Calculated properties

Task: estimate the r2SCAN+rVV10 result for La6Sb5As [C2/m].
Answer: elastic constant (C11) 103 GPa, elastic constant (C12) 30.6 GPa, elastic constant (C13) 43.6 GPa, elastic constant (C22) 103 GPa, elastic constant (C23) 43.6 GPa and elastic constant (C33) 89.6 GPa

Task: estimate the r2SCAN result for tetragonal Ga1 Hf1 Pt6 [P4/mmm].
Answer: elastic constant (C11) 328 GPa, elastic constant (C12) 197 GPa, elastic constant (C13) 199 GPa, elastic constant (C33) 327 GPa, elastic constant (C44) 104 GPa and elastic constant (C66) 110 GPa

Task: estimate the r2SCAN result for tetragonal Dy1 Ge2 Ni2 [I4/mmm].
Answer: elastic constant (C11) 219 GPa, elastic constant (C12) 69.3 GPa, elastic constant (C13) 102 GPa, elastic constant (C33) 202 GPa, elastic constant (C44) 57.9 GPa and elastic constant (C66) 41.5 GPa

Task: estimate the r2SCAN result for monoclinic Ag2 Cu1 O4 Pt1 [P2/m].
Answer: elastic constant (C46) -0.3 GPa

Task: estimate the r2SCAN result for TbMoO4Cl [C2/m].
Answer: elastic constant (C46) 3.6 GPa

Task: estimate the r2SCAN+rVV10 result for monoclinic Bi3 In1 Se6 [P21/m].
Answer: elastic constant (C11) 53.6 GPa, elastic constant (C12) 12.8 GPa, elastic constant (C13) 15.6 GPa, elastic constant (C22) 81.8 GPa, elastic constant (C23) 25.7 GPa and elastic constant (C33) 40.2 GPa

Task: estimate the r2SCAN+rVV10 result for triclinic F5 Ge1 Sb1 [P1].
Answer: elastic constant (C45) -0.4 GPa, elastic constant (C46) 1.0 GPa and elastic constant (C56) 1.5 GPa

Task: estimate the r2SCAN+rVV10 result for triclinic C12H24CuN10O8 [P-1].
Answer: elastic constant (C45) 0.6 GPa, elastic constant (C46) 0.3 GPa and elastic constant (C56) 0.2 GPa

Q: What does r2SCAN give for orthorhombic Fe7 Ni5 [Cmmm]?
A: The elastic constant (C11) is 256 GPa, the elastic constant (C12) is 124 GPa, the elastic constant (C13) is 167 GPa, the elastic constant (C22) is 294 GPa, the elastic constant (C23) is 180 GPa and the elastic constant (C33) is 198 GPa.

Task: estimate the r2SCAN result for monoclinic Ba5 Cl6 O4 Si1 [C2/c].
Answer: elastic constant (C44) 22.2 GPa, elastic constant (C55) 18.0 GPa, elastic constant (C66) 14.6 GPa, elastic constant (C15) -0.6 GPa, elastic constant (C25) -6.1 GPa and elastic constant (C35) -0.9 GPa

Task: estimate the r2SCAN+U result for Bi2NiMnO6 [P21/c].
Answer: elastic constant (C46) -0.6 GPa

Task: estimate the r2SCAN result for rhombohedral C1 Ga1 V2 [R-3m].
Answer: elastic constant (C11) 326 GPa, elastic constant (C12) 74.5 GPa, elastic constant (C13) 95.6 GPa, elastic constant (C33) 317 GPa, elastic constant (C44) 71.9 GPa and elastic constant (C14) 10.5 GPa